[r²SCAN+rVV10] SrCaPtAu (F4̄3m), (110) slab, thickness t = 10.2 Å: workfunction = 2.59 eV
[r²SCAN+rVV10] Ca₂Cu₃Zn (P6₃/mmc), (101̄0) slab, thickness t = 13.8 Å: workfunction = 2.64 eV
[r2SCAN] Ir₃Zn₇ (C2/m), (110) slab, thickness t = 14.7 Å: workfunction = 4.36 eV
[PBEsol] Y3Cu4Zn2 (C2/m), (010) surface, 6.4 Å film: workfunction = 3.74 eV